At the TPSS level, hexagonal magnesium diboride ([11-20] axis strained uniaxially by +3%) shows a near-Fermi-level density of states (DOS, window half-width ≈ 0.2 eV) of 0.236 states/eV per atom and a Fermi-surface average of v_F of 8.189 10⁵ m/s.

According to PBEsol, AgAlNiZr [#164] has a near-Fermi-level density of states (DOS, window half-width ≈ 0.2 eV) of 0.498 states/eV per atom, a G_VRH of 61.08 GPa, a Hill Young's modulus E_H of 159.9 GPa, a c11 of 236.5 GPa, a c12 of 100.1 GPa and a c13 of 88.00 GPa.

According to r²SCAN, Mn2Fe3 [Fmmm] has a near-Fermi-level density of states (DOS, window half-width ≈ 0.2 eV) of 0.994 states/eV per atom, a spin polarisation in the vicinity of the Fermi level of 27.93 % and a largest single-site spin moment (m_max) of 2.732 Bohr magnetons.

According to PBEsol, Nb4Ti [#12] has a near-Fermi-level density of states (DOS, window half-width ≈ 0.2 eV) of 1.496 states/eV per atom.